{"formula": "Mg2CdTe3", "sg": "Cc", "case": "(010) surface, 6.8 Å film", "xc": "DFT-HSE06", "electron affinity [eV]": 3.2}
{"formula": "Zn6S2Te3Se", "sg": "P1, #1", "xc": "vdW-DF-cx", "remark": "doubtful: it includes the strain energy of another functional's geometry", "energy of mixing from Zn3SSe2 and Zn3STe2 in the Cc structure [meV/atom]": 6.856}
{"formula": "TaSn3S2Se6", "sg": "P2/m, #10", "case": "free-standing 2D crystal, thickness of 2 layers", "xc": "rVV10", "computed band gap [eV]": 0.0}
{"formula": "ScPd7Ge2 (100) surface", "sg": "I4/mmm, #139", "case": "film thickness 8.0 Å", "xc": "SevenNet-l3i5 (machine-learned potential)", "surface energy [J/m²]": 1.2}
{"formula": "Cd2Zn2S3Te", "sg": "R3m", "case": "(11-20) surface, 10.1 Å film", "xc": "DFT-PBEsol", "surface energy [J/m²]": 0.2}
{"formula": "Zr5In3", "sg": "Cmmm, #65", "xc": "DFT-PBEsol", "energy of formation [eV per atom]": -0.3}
{"formula": "FePd9Ag2", "sg": "P4/mmm", "case": "Au substituting for Ag, 1 in 4", "xc": "DFT-r2SCAN", "density of states within about 0.4 eV of the Fermi level [states/eV per atom]": 0.818, "spin polarisation near the Fermi level [%]": -27.20, "net spin moment of the cell [μB]": 11.53, "largest spin moment on one atom [μB]": 3.613}
{"formula": "BeZnS2 (010) surface", "sg": "Pmc21, #26", "case": "film thickness 18.8 Å", "xc": "DFT-HSE06", "computed band gap [eV]": 4.3}
{"formula": "InBiO2 (10-10) surface", "sg": "P63/mmc, #194", "case": "film thickness 8.7 Å", "xc": "DFT-r2SCAN", "mean distance to the nearest neighbour [Å]": 2.212, "distance between the film's outermost nuclei [Å]": 7.844, "shortest distance between two atoms [Å]": 2.110}
{"formula": "LuPtAl", "sg": "Pnma, #62", "xc": "DFT-r2SCAN", "energy of formation [eV per atom]": -1.3}
{"formula": "TmFe2Si2", "sg": "I4/mmm, #139", "xc": "DFT-PBEsol", "density of states within about 0.2 eV of the Fermi level [states/eV per atom]": 2.715, "spin polarisation near the Fermi level [%]": -81.78, "largest spin moment on one atom [μB]": 1.417}
{"formula": "AcOH (10-10) surface", "sg": "R-3m, #166", "case": "film thickness 4.8 Å", "xc": "DFT-HSE06", "computed band gap [eV]": 2.4}
{"formula": "Ba3FeSb2O6", "sg": "P-3m1, #164", "xc": "DFT-r2SCAN", "remark": "not the ground state", "energy of formation [eV per atom]": -2.0}
{"formula": "Ti5AlSb2", "sg": "I4/mcm, #140", "xc": "HISS", "density of states within about 0.4 eV of the Fermi level [states/eV per atom]": 0.498}
{"formula": "stannite Cu2ZnGeSe4", "sg": "I-42m, #121", "case": "W dopant on a Cu site, on 1 of 8 sublattice sites", "xc": "PET-OMat-S (machine-learned potential)", "substitution energy [eV]": 2.9}
{"formula": "La2Al2Se", "case": "(11-20)-oriented film, about 9 Å thick, orientation given in the ordered crystal's axes, with yttrium in place of the outermost lanthanum", "xc": "DFT-PBEsol", "work function [eV]": 3.9}